| Formula | Space group | Functional | Remark | Energy of mixing from Cs4TlBr5 and Rb4TlBr5 in the I4 structure [meV/atom] |
|---|---|---|---|---|
| Cs<sub>2</sub>Rb<sub>2</sub>TlBr<sub>5</sub> | C2, monoclinic | DFT (LDA) | doubtful: it includes the strain energy of another functional's geometry | 5.546 |